Computed values

HSE06 ΔSCF on r2SCAN+rVV10 geometries run on bare (001) surface of monoclinic HfO₂, F atom (bonded to Hf of the surface) of reacted MoF6 (split into F4Mo (on Hf and O) and 2 × F (on Hf)), surface coverage 0.95 nm⁻² (remark: not checked against measurements; the surface is metastable, as it has a lower form; other products may be lower) finished: F 1s core-level shift (CLS) from the line of F bound to Mo in gas-phase MoF₆ = -3.53 eV
r2SCAN ΔSCF run on monoclinic zirconium(IV) oxide [P2₁/c, monoclinic], substitutional Sr on the Zr site next to interstitial F (Sr_Zr–Fᵢ), charge -3, atom: F with 3 Zr at 2.23 to 2.80 Å, 8 O at 2.39 to 2.85 Å and 1 Sr at 2.49 Å, part of the defect (remark: such values missed their lab check, which had only other elements) finished: F 1s core-level shift with respect to F_O in the +1 charge state = -2.17 eV, F 1s initial-state CLS vs. F_O (q = +1) = -2.05 eV, final-state contribution to the F 1s core-level shift relative to F on the O site in charge state +1 = -0.12 eV
PBEsol ΔSCF on r2SCAN+rVV10 geometries run on hydroxylated α-Al₂O₃(0001) surface with 15.3 bridging OH groups per nm², F atom (in a molecule with no bond to the surface; bonded to H; accepting 2 H bonds from O, donating an H bond to O) of intact adsorbed HF, surface coverage 0.73 nm⁻² (remark: not checked against measurements) finished: F 1s core-level shift (CLS) from the line of F bound to H in gas-phase HF = -4.58 eV
r2SCAN ΔSCF run on 4H-SiC [P63mc], C on Si's site next to F on C's site, 4H polytype, charge -1, on the C site with 4 Si at 1.88 to 1.90 Å and the Si site with 4 C at 1.89 to 1.90 Å, atom: F with 1 Si at 1.62 Å, part of the defect (remark: such values missed their lab check, which had only other elements) finished: F 1s core-level shift with respect to F_C in the +1 charge state = -2.18 eV, F 1s initial-state CLS vs. F_C (q = +1) = -2.28 eV, final-state contribution to the F 1s core-level shift relative to F on the C site in charge state +1 = 0.10 eV